Calculated properties

According to r²SCAN+rVV10, SrCdSb [C2/m] has a shear modulus of 17 GPa and a Young's modulus of 44 GPa.